{"compound": "SiH3* on C6H6-precovered Si-terminated t-MoSi2(112) (1.8 C6H6 per nm²)", "system": "1.65 nm² surface supercell", "method": "RPBE//rev-vdW-DF2", "remark": "the same calculation in rev-vdW-DF2 missed its lab check on clean surfaces; an adsorbed state may be short-lived; the clean surface's cell may differ in width", "adsorption energy penalty vs. the clean surface (positive = weaker binding) [eV]": 0.34}
{"compound": "Co(EtCp)2 adsorbed on Si-terminated CoSi2(111) precovered with 2.0 (EtCp) per nm²", "system": "1.49 nm² surface supercell", "method": "RPBE//rev-vdW-DF2", "remark": "the same calculation in rev-vdW-DF2 missed its lab check on clean surfaces; includes a transfer of charge that depends on the cell, and is probably overstated; the search may have missed a lower arrangement of the layer", "adsorption energy penalty vs. the clean surface (positive = weaker binding) [eV]": 0.93}
{"compound": "HCOOH adsorbed on Mo(321) precovered with 1.2 C6H6 per nm²", "system": "1.67 nm² cell", "method": "RPBE//rev-vdW-DF2", "remark": "the same calculation in rev-vdW-DF2 missed its lab check on clean surfaces; the clean surface's cell may differ in width", "adsorption energy penalty vs. the clean surface (positive = weaker binding) [eV]": -0.01}
{"compound": "SiH3Cl adsorbed on Ru/Si-terminated CsCl-type RuSi(110) precovered with 3.1 PF3 per nm²", "system": "0.97 nm² surface supercell", "method": "RPBE//rev-vdW-DF2", "remark": "the same calculation in rev-vdW-DF2 missed its lab check on clean surfaces; it may split as it lands; an adsorbed state may be short-lived", "adsorption energy penalty vs. the clean surface (positive = weaker binding) [eV]": 0.63}
{"compound": "H2O* on Al/Rh-terminated RhAl(110) precovered with 6.9 Al(CH3)/nm²", "system": "1.01 nm² surface supercell", "method": "rev-vdW-DF2", "remark": "this method missed its lab check on clean surfaces; it binds differently on the clean surface", "adsorption energy penalty vs. the clean surface (positive = weaker binding) [eV]": 0.38}
{"compound": "Al(CH3CH(CH2)CH3)3 adsorbed on Al/Ni-terminated NiAl(110) precovered with 1.8 dmap per nm²", "system": "1.64 nm² cell, dmap: 1-dimethylamino-2-propoxide", "method": "r²SCAN+rVV10//rev-vdW-DF2", "remark": "the same calculation in rev-vdW-DF2 missed its lab check on clean surfaces; an adsorbed state may be short-lived; the clean surface was searched harder than the layer; it binds differently on the clean surface", "adsorption energy penalty vs. the clean surface (positive = weaker binding) [eV]": 0.65}
{"compound": "AlH(CH3)2* on Al/Ir-terminated IrAl(110) precovered with 7.8 CH3/nm²", "system": "1.02 nm² surface supercell", "method": "optB88-vdW//rev-vdW-DF2", "remark": "the same calculation in rev-vdW-DF2 missed its lab check on clean surfaces; an adsorbed state may be short-lived; a bond is so stretched that an adsorbate may be little more than its pieces; it may split as it lands; it binds differently on the clean surface", "adsorption energy penalty vs. the clean surface (positive = weaker binding) [eV]": 2.18}
{"compound": "SiHI2 adsorbed on Ni/Si-terminated NiSi(111) precovered with 1.9 Me-amd per nm²", "system": "1.54 nm² cell, Me-amd: N,N'-dimethylacetamidinate", "method": "r²SCAN+rVV10//rev-vdW-DF2", "remark": "the same calculation in rev-vdW-DF2 missed its lab check on clean surfaces; the layer rearranges into a higher form than its reference, and a lower one may exist; an adsorbed state may be short-lived; the search may have missed a lower arrangement of the layer; the clean surface's cell may differ in width", "adsorption energy penalty vs. the clean surface (positive = weaker binding) [eV]": 0.19}